{"compound": "ordered Mg0.5Zn0.5Se", "space_group": "Cm", "method": "SevenNet-0 (machine-learned potential)", "bulk modulus K [GPa]": 50}
{"compound": "In3GaSb2As2", "space_group": "R3m", "method": "SevenNet-l3i5 (machine-learned potential)", "bulk modulus K [GPa]": 40}
{"compound": "Ti4Cr3N7", "space_group": "C2/m", "method": "SevenNet-l3i5 (machine-learned potential)", "bulk modulus K [GPa]": 224}
{"compound": "Ag3Zn", "space_group": "R-3m", "method": "DFT (PBEsol)", "bulk modulus K [GPa]": 116}
{"compound": "scandium tantalum oxide (ScTaO4)", "space_group": "Pc", "method": "SevenNet-l3i5 (machine-learned potential)", "bulk modulus K [GPa]": 118}
{"compound": "intermetallic ScZrMnCo", "space_group": "P4mm", "method": "PET-OMat-S (machine-learned potential)", "bulk modulus K [GPa]": 99}
{"compound": "SnGe", "space_group": "F-43m", "method": "rev-vdW-DF2", "bulk modulus K [GPa]": 43}
{"compound": "ordered Sn0.25Si0.75", "space_group": "P-4m2", "method": "revTPSS", "bulk modulus K [GPa]": 75}